First-principles data

Task: estimate the HSE06 result for N on O's site with added H near the interface of amorphous SiO2 on amorphous InGaZnO4 (3.0 Å into the amorphous InGaZnO4 from interface 1) (remark: one site in one model; includes a wider rearrangement of the stack; an unsure charge correction; its depth differs with its charge; not checked against measurements).
Answer: detachment energy of hydrogen as a free atom, with the charge state staying at +4 3.16 eV

Task: estimate the B3LYP-D4/C-PCM result for the first transition state in the aqueous oxidation of the Ge-H bond of Ge(GeH3)(OH)2-H (a cluster model of germanium) by H2O2 (3 further explicit waters, etchant at 1 mol/L, multistep oxidation; at this point: Ge-O forms and 2 H transfers).
Answer: distance between the central Ge and the leaving H 1.540 Å, magnitude of the imaginary vibrational frequency 727 1/cm, Ge-O distance (forming bond) 2.123 Å and entering group–reaction centre–leaving group angle 80 °

Q: What does TASK on r²SCAN geometries give for Si3Ge (P-4m2) with Bi on 3.12% of the Ge sites (3.8×10²⁰ cm⁻³) (ordered alloy, periodic array of neutral dopants, at the undoped r2SCAN lattice, no spin-orbit coupling) (remark: the same calculation in HSE06 missed its lab check)?
A: The optical mass for the same number of electrons added to the frozen bands of the undoped host is 0.433 m_0 and the unscreened plasma energy of the undoped host in the rigid-band approximation at the same electron concentration is 1.10 eV.

Q: What does rev-vdW-DF2 give for CH3CCHCCH3 on the Al-terminated (10-11) surface of Ni2Al3?
A: The net atoms-in-molecules (AIM) charge of the adsorbate is -2.28 e, the adsorption-induced work function change at a coverage of one adsorbate per 1.21 nm² is -0.21 eV and the largest harmonic frequency of the adsorbed species is 2957 1/cm.

Q: What does r²SCAN+rVV10 on rev-vdW-DF2 geometries give for an ordered monolayer of the phosphonic acid C6H7O3P (R-PO(OH)2 → RPO3H* + ½ H2, R = phenyl) on pristine (110) face of NiAl (molecules packed at 4.33 per nm², 2 to a cell) (remark: not checked against measurements)?
A: The per-molecule reaction energy ΔEr (from the uncoated surface and gaseous reactant, ΔEr < 0 favorable) is -2.63 eV and the work function of the surface without the monolayer is 4.86 eV.

Q: What does r²SCAN+rVV10 give for a Si dangling orbital (•Si≡Ge2O) in the near-interface region of HfO2/SiO2 on (001)-oriented Si0.75Ge0.25 strained to the Si lattice (0.4 Å into the Si0.75Ge0.25 from interface 4, the lower (001) face of Si0.75Ge0.25 against SiO2, total charge 0, reaction: Si• + HCl → Si-Cl + H) (remark: one path at one site in one model; not checked against measurements)?
A: The ΔE_rxn (separated reactants → separated products) is -0.10 eV.

Task: estimate the ωB97X-D3(BJ) result for the product complex of the gas-phase ligand exchange Mo(CH2CHCH2)Cp(CO)2 + TiCl4 → MoCpCl(CO)2 + Ti(CH2CHCH2)Cl3 (singlet).
Answer: Mo–C distance (bond broken in the reaction) 4.63 Å, Mayer bond order for the molybdenum–carbon bond that undergoes cleavage in the reaction 0.00, Ti–Cl distance (bond broken in the reaction) 2.46 Å, Mayer bond order for the titanium–chlorine bond that undergoes cleavage in the reaction 0.60, Mo-Cl internuclear distance for the bond formed in going from reactants to products 2.53 Å and Mo-Cl Mayer bond order (bond formed by the reaction) 0.51

Task: estimate the HSE06 result for N on S's site in zinc-blende ZnS in F-43m (net spin 1 μB at charge 0 and 0 μB at charge -1) (remark: from an extrapolated curve; such values missed their lab check).
Answer: reorganization energy in charge state 0, from the optimized geometry of charge state -1 0.45 eV

Q: What does BEEF-vdW on rescaled rev-vdW-DF2 geometries give for subsurface B_i below TiN(100) (B areal density 1.4 nm⁻², energetically preferred site in the top 2.15 Å of the solid) (remark: the same calculation in rev-vdW-DF2 missed its lab check on pure metals)?
A: The E_abs = E(host + B) − E(host) − [E(BH3, gas) − 3/2 E(H2, gas)] is 2.88 eV and the energy relative to the B adatom is 2.02 eV.

Task: estimate the r²SCAN on r²SCAN+rVV10 geometries result for an O atom (bonded to H and C; donating an H bond to O) of intact adsorbed acetylacetone (enol) on bare, unpassivated (110) In0.5Ga0.5As (surface concentration Γ = 0.69 nm⁻²) (remark: the alloy is an ordered stand-in).
Answer: ground-state QTAIM charge of O -1.23 e

Q: What does HSE06 (relaxed in HSE06) give for substitutional N on the O site in amorphous Ga-Zn-O (Ga:Zn = 5:1) (O site with O–Ga bonds of 1.84, 1.86 and 2.01 Å before defect formation, εF at the CBM, μ = ½E(N2) and ½E(O2)) (remark: a learned potential made the glass; not checked against measurements, and a related check on crystals missed; one site in one model; may include the glass's own relaxation)?
A: The formation energy of the defect in the 0 charge state is 4.56 eV and the formation energy of the defect in the -1 charge state is 3.34 eV.

Task: estimate the RPBE//r²SCAN+rVV10 result for the reaction Cu* + Cl* + NMe3(g) → Cu vacancy + CuCl(NMe3)(g) at a top Cu atom (originally bonded to 3 Cl) on CuCl(110) (A = 1.60 nm² per surface cell) (remark: not checked against measurements; the whole slab distorted, so it may not be the real surface).
Answer: total reaction energy per atom removed 0.03 eV

Task: estimate the HSE06-D3(BJ)//r²SCAN+rVV10 result for the etch step (*P)2(*PF)GaF → the surface without it + GaF(g) (GaF leaving; once the site has reacted with 1 F2) on unpassivated GaP(110) surface (A = 1.25 nm² per surface cell) (remark: not checked against measurements; a spin crossing wasn't calculated; a structure isn't fully relaxed; it's only for a move to another site; its electronic state is in doubt; the saddle may be that of another motion).
Answer: Ea 3.36 eV and reverse barrier height referenced to the adsorbed products 1.35 eV

Q: What does LAK on r²SCAN geometries give for an O atom (bonded to 3 Zn at 1.84 to 1.93 Å) in In-Ga-Zn oxide (amorphous, 1:3:6 metal atomic ratio) (pristine, quenched model 8) (remark: such values missed their lab check; a learned potential made the glass)?
A: The ¹⁷O quadrupole coupling constant (C_Q) is 3.17 MHz.

Q: What does r²SCAN + Landauer transport give for a twin boundary on the (21-31) plane of hcp Ti (remark: this method missed its lab check; may depend on the cell's size)?
A: The specific resistance is 3.40 fΩ m², the electron reflection coefficient R (mean) is 67.3 % and the area-normalized Landauer conductance is 0.1983 ×10¹⁵ S/m².

Q: What does r2SCAN give for Re diffusion along the Σ9 (221)[1-10] STGB in fcc Ir (remark: this method missed its lab check; not relaxed in its magnetic state)?
A: The segregation energy relative to the most stable site in bulk Ir (negative = favourable) is -0.14 eV.

Task: estimate the r2SCAN result for ZnO, layered hexagonal, buckling suppressed by constraint, Cd dopant on 8.33% of cation sites (Zn44Cd4O48 SQS supercell, one configuration, coherent with wurtzite (0001) at -2% biaxial strain) (remark: not checked against measurements).
Answer: a-axis lattice parameter 3.202 Å and c lattice parameter 5.454 Å

Task: estimate the PBEsol on rescaled r²SCAN geometries (VASP) result for carbon on a boron site at a coherent twin boundary (CTB) on (111) in cubic BAs in #216 (polar rotation twin boundary, defect charge +1, with respect to the same defect in the bulk on the lower-energy side) (remark: not checked against measurements; uncertain by about 0.005 eV from the potential step across the fault).
Answer: relative energy of the site in a hexagonally stacked layer 1.1 Å from the fault centre towards the anion-terminated face 0.007 eV and site energy ΔE in a cubic stacking environment, 1.7 Å from the centre of the planar defect towards the cation-terminated face 0.051 eV

Task: estimate the r2SCAN result for Ti substituting for Si at the (011) twin boundary in MnP-type NiSi (1.51 solute atoms per nm²) (remark: the solute's site lies off the boundary plane).
Answer: closest Ti-Ni approach 2.37 Å, closest Ti-Si approach 2.70 Å, Bader charge of the Ti solute 1.46 e and change in grain boundary normal expansion with respect to the clean boundary 0.10 Å

Q: What does r²SCAN on HSE06 geometries give for a Ru-for-Al substitution in AlN (charge -2, spin 3/2, about C3v symmetry, nucleus: Al with 4 N at 1.81 to 1.92 Å, 3.1 Å from the atom with the most spin, mean of 6 alike)?
A: The quadrupole coupling constant CQ(²⁷Al) is -6.97 MHz and the N↑ − N↓ in the atom's Voronoi cell is 0.022 electrons.

Task: estimate the rev-vdW-DF2 result for atomic H adsorbed on Rh(211) precovered with 1.7 (Cp) per nm² (1.78 nm² cell) (remark: the search may have missed a lower arrangement of the layer).
Answer: minimum adsorbate–surface H–Rh distance 1.76 Å

Task: estimate the r2SCAN result for a Sn-for-Si substitution next to a S-for-O substitution in low quartz (SiO2) (N↑ − N↓ equivalent to 1 μB at q = +1 and 0 μB at q = 0).
Answer: ΔQ in the one-dimensional configuration coordinate diagram (+1/0) 4.27 amu^½ Å and maximum displacement of any atom between the q = +1 and q = 0 geometries 0.30 Å

Q: What does ωB97X-D3(BJ) give for gaseous MgCp(SiMe3)⁺ (doublet, cation of: (cyclopentadienyl)(trimethylsilyl)magnesium)?
A: The zero point energy (ZPE) is 5.335 eV.

Q: What does r²SCAN+rVV10 give for the etch step (*N)3SiF + HF(g) + NH3(g) → (*N)2SiF2 + *NH + NH3(g) (HF breaking the Si-N back bond, with NH3 as the proton's relay) on β-Si3N4(10-10) slab capped with 4.5 NH2/nm² and 4.5 NH/nm² (1.32 nm² slab model)?
A: The barrier ZPE correction (referenced to the adsorbed initial state) is 0.02 eV, the ZPE correction to the transition-state energy relative to the separated reactants is 0.16 eV, the change in zero-point energy on co-adsorption of the two molecules before they react is 0.14 eV and the change in zero-point energy from isolated reactants to isolated products is 0.12 eV.